Simulation summary

VNi (P4/mmm), -1% uniaxial strain along [001]; MACE-MPA-0 (machine-learned potential); E_strained − E_unstrained: 0.974 meV atom⁻¹; uniaxial stress σ (positive in tension): -2.583 GPa
ordered Ge₀.₅Si₀.₅O₂ (P4̄2₁m), (100) in-plane biaxial strain of +1.6%; rigid-ion Morse (force field); E_strained − E_unstrained: 7.984 meV atom⁻¹; mean in-plane stress σ∥ (positive = tensile): 8.800 GPa
CeGa (Cmcm), (001) in-plane biaxial strain of -2%; PET-OMat-S (machine-learned potential); E_strained − E_unstrained: 6.300 meV atom⁻¹; mean in-plane stress σ∥ (positive = tensile): -1.981 GPa
ordered Hf₀.₇₅Ti₀.₂₅S₂, 2D sheet, biaxially strained in plane by +3%; PET-OMat-S (machine-learned potential); E_strained − E_unstrained: 18.44 meV atom⁻¹; average in-plane stress (tensile positive): 2.472 N/m